Computed values

Task: estimate the Ziman's formula (on r2SCAN's electron-phonon coupling, with PBEsol's spin-orbit correction) result for tetragonal GeHfSe (P4/nmm).
Answer: rise of the phonon-limited resistivity with temperature at 300 K in r2SCAN, with any correction for spin-orbit coupling 0.368 % per K

Q: What does Ziman's formula (on r2SCAN's electron-phonon coupling, with PBEsol's spin-orbit correction) give for rhombohedral AgSe₈Sn₄ (R-3m)?
A: The rise of the phonon-limited resistivity with temperature at 300 K in r2SCAN, with any correction for spin-orbit coupling is 0.350 % per K.

Task: estimate the Ziman's formula (on r2SCAN's electron-phonon coupling, with PBEsol's spin-orbit correction) result for Ta2W5 (I4/mmm) (spin-orbit: if heavy).
Answer: rise of the phonon-limited resistivity with temperature at 300 K in r2SCAN, with any correction for spin-orbit coupling 0.367 % per K